First-principles data

We ran GGA-PBEsol on a sheet of TiS2 and found that its near-Fermi-level density of states (DOS, window half-width ≈ 0.4 eV) is 0.266 states/eV per atom.